Simulation summary

| formula | symmetry | experimental value | functional | result |
|---|---|---|---|---|
| rhombohedral ZnCl2 (zinc chloride) | R-3m | - | r2SCAN+rVV10, averaged at 300 K | mean hole mass 1.981 mₑ |
| rhombohedral Ba2 O6 Te1 Zn1 | R-3m | - | r2SCAN, averaged at 300 K | mean hole mass 2.34 mₑ |
| cubic Na3SbS3 (sodium thioantimonite) | P213 | - | r2SCAN, averaged at 300 K | mean hole mass 6.45 mₑ |
| trigonal Cu4 I2 S1 | P-3m1 | - | r2SCAN+D4, averaged at 300 K | mean hole mass 1.00 mₑ |
| trigonal K2 Lu1 O8 Rb1 V2 | P-3m1 | - | r2SCAN, averaged at 300 K | mean hole mass 5.34 mₑ |
| monoclinic Bi2 Br1 I1 | C2/m | - | r2SCAN+rVV10, averaged at 300 K | mean hole mass 0.48 mₑ |
| rhombohedral H2 K3 Na3 Te2 | R-3m | - | r2SCAN, averaged at 300 K | mean hole mass 1.52 mₑ |
| VOBrCl | C2 | - | r2SCAN+rVV10, averaged at 300 K | mean hole mass 19.68 mₑ |
| tetragonal La5 Te8 Tl1 | I-4 | - | r2SCAN, averaged at 300 K | mean hole mass 0.997 mₑ |
| trigonal I4 Lu2 O2 Zr1 | P3m1 | - | r2SCAN, averaged at 300 K | mean hole mass 0.62 mₑ |
| cubic Ba2 O6 Pa1 Y1 | Fm-3m | - | r2SCAN, averaged at 300 K | mean hole mass 1.07 mₑ |
| orthorhombic As2 Ge1 S1 | Pmn21 | - | r2SCAN+rVV10, averaged at 300 K | mean hole mass 0.44 mₑ |
| orthorhombic Be2 Li2 Si1 Te5 | Imm2 | - | r2SCAN, averaged at 300 K | mean hole mass 0.57 mₑ |
| Ba2SeS | R-3m | - | a calculation of effective masses (r2SCAN on HSE06's structure, without spin-orbit coupling) | mean hole mass 0.99 mₑ; density-of-states mass of the electrons 1.07 mₑ; electron mass in the lightest direction 0.44 mₑ; electron mass in the heaviest direction 0.44 mₑ; electrons' distance to the next band at their edge 3.21 eV; density-of-states mass of the holes 2.00 mₑ |
| orthorhombic zinc silicon nitride | Pna21 | - | r2SCAN, averaged at 300 K | mean hole mass 1.35 mₑ |
| trigonal InTeCl (indium telluride chloride) | P3m1 | - | a calculation of effective masses (r2SCAN on HSE06+D3's structure, without spin-orbit coupling) | mean hole mass 0.85 mₑ; density-of-states mass of the electrons 0.23 mₑ; electron mass in the lightest direction 0.17 mₑ; electron mass in the heaviest direction 0.49 mₑ; electrons' distance to the next band at their edge 2.63 eV; density-of-states mass of the holes 1.61 mₑ |
| cubic Ga1 O6 Sb1 Sr2 | Fm-3m | - | a calculation of effective masses (r2SCAN on HSE06's structure, without spin-orbit coupling) | mean hole mass 1.80 mₑ; density-of-states mass of the electrons 0.23 mₑ; electron mass in the lightest direction 0.24 mₑ; electron mass in the heaviest direction 0.24 mₑ; electrons' distance to the next band at their edge 4.07 eV; density-of-states mass of the holes 5.11 mₑ |
| cubic Mg3 N1 Sb1 | Pm-3m | - | r2SCAN+rVV10, averaged at 300 K | mean hole mass 0.37 mₑ |
| Rb3AgSn4 | Pmmn | - | r2SCAN+rVV10, averaged at 300 K | mean hole mass 0.43 mₑ |
| cubic H6 In1 K2 Rh1 | Fm-3m | - | a calculation of effective masses (r2SCAN on HSE06's structure, without spin-orbit coupling) | mean hole mass 0.12 mₑ; density-of-states mass of the electrons 4.44 mₑ; electron mass in the lightest direction 0.28 mₑ; electron mass in the heaviest direction 0.28 mₑ; electrons' distance to the next band at their edge 0.96 eV; density-of-states mass of the holes 0.38 mₑ |
| tetragonal Cr1 I1 S1 | P42/mmc | - | r2SCAN, averaged at 300 K | mean hole mass 1.25 mₑ |
| orthorhombic Br1 I1 Zr1 | Pnma | - | r2SCAN, averaged at 300 K | mean hole mass 1.02 mₑ |
| tetragonal CdO (cadmium oxide) | P42/mnm | CdO (Fm-3m): electron mass = 0.2 m_e (300 K) | a calculation of effective masses (r2SCAN on HSE06's structure, without spin-orbit coupling) | mean hole mass 0.61 mₑ; density-of-states mass of the electrons 0.08 mₑ; electron mass in the lightest direction 0.06 mₑ; electron mass in the heaviest direction 0.12 mₑ; electrons' distance to the next band at their edge 4.35 eV; density-of-states mass of the holes 1.09 mₑ |
| tetragonal CdCN2 (cadmium cyanamide) | I-4m2 | - | r2SCAN, averaged at 300 K | mean hole mass 1.01 mₑ |
| β-sodium gallate | - | - | r2SCAN, averaged at 300 K | mean hole mass 3.60 mₑ |
| K2RuSnH6 | Fm-3m | - | a calculation of effective masses (r2SCAN on HSE06's structure, without spin-orbit coupling) | mean hole mass 0.52 mₑ; density-of-states mass of the electrons 4.29 mₑ; electron mass in the lightest direction 0.30 mₑ; electron mass in the heaviest direction 0.30 mₑ; electrons' distance to the next band at their edge 0.76 eV; density-of-states mass of the holes 0.99 mₑ |
| tetragonal H1 Se1 Tl1 | P4/nmm | - | r2SCAN, averaged at 300 K | mean hole mass 0.40 mₑ |
| Tl2Si2O7 | C2/m | - | a calculation of effective masses (r2SCAN on HSE06's structure, without spin-orbit coupling) | mean hole mass 1.41 mₑ; density-of-states mass of the electrons 0.33 mₑ; electron mass in the lightest direction 0.29 mₑ; electron mass in the heaviest direction 0.40 mₑ; electrons' distance to the next band at their edge 2.91 eV; density-of-states mass of the holes 2.09 mₑ |
| hexagonal ZnIn2Se4 (zinc indium selenide) | P63mc | - | a calculation of effective masses (r2SCAN on HSE06+D3's structure, without spin-orbit coupling) | mean hole mass 0.76 mₑ; density-of-states mass of the electrons 0.10 mₑ; electron mass in the lightest direction 0.11 mₑ; electron mass in the heaviest direction 0.11 mₑ; electrons' distance to the next band at their edge 0.85 eV; density-of-states mass of the holes 2.21 mₑ |
| NaLi2Zn3Sb3 | P3m1 | - | r2SCAN, averaged at 300 K | mean hole mass 0.26 mₑ |
| cubic Cl6 Cu1 K2 Sb1 | Fm-3m | - | r2SCAN+rVV10, averaged at 300 K | mean hole mass 0.42 mₑ |
| rhombohedral Ac1 N3 Zn3 | R-3 | - | a calculation of effective masses (r2SCAN on HSE06's structure, without spin-orbit coupling) | mean hole mass 1.42 mₑ; density-of-states mass of the electrons 0.18 mₑ; electron mass in the lightest direction 0.18 mₑ; electron mass in the heaviest direction 0.19 mₑ; electrons' distance to the next band at their edge 2.19 eV; density-of-states mass of the holes 5.12 mₑ |